Crystal & Space group & Theory & Result \\
\hline
CaNi$_{2}$Si & Pmmn, no. 59 & r2SCAN & average Bader charge of Ca 1.40 e; average Bader charge of Ni -0.66 e; average Bader charge of Si -0.08 e \\
La4Se3S & Cmmm & r²SCAN+rVV10 & average Bader charge of La 1.54 e; average Bader charge of Se -1.51 e; average Bader charge of S -1.64 e \\
La$_{4}$IrPt & C2/m, no. 12 & r2SCAN & average Bader charge of La 1.10 e; average Bader charge of Ir -2.26 e; average Bader charge of Pt -2.15 e \\
Sc$_{5}$MgAg$_{3}$ & P6$_{3}$/mcm, no. 193 & r2SCAN & average Bader charge of Sc 1.34 e; average Bader charge of Ag -2.53 e \\